Computed values

Formula	System	Method	Remark	Result
c-C5H5(a) → c-[CCHCHCHCH](a) + H(a) on Mo(111)	-	rev-vdW-DF2	not checked against measurements	ΔE<sub>rxn</sub> (species adsorbed separately) -0.03 eV
bare Ru(0001)	reaction [C5H6O2]H* + Hf(OtBu)4 → [C5H6O2]Hf(OtBu)3* + tBuOH (Hf(OtBu)4 = tetrakis(tert-butoxo)hafnium) at a full inhibitor layer of acetylacetone (enol) (bound by Hacac → C5H7O2* + ½ H2; 2.5 per nm²), less one molecule per cell,, 1.57 nm² cell	r²SCAN+rVV10	not checked against measurements; the separated products may be too high	energy of the separated products relative to the separated reactants -1.13 eV